Calculated properties

ScFeGe in P-62m, spins ferromagnetic / LAK (remark: doubtful: it includes the strain energy of another functional's geometry) / E_form: -0.5 eV/atom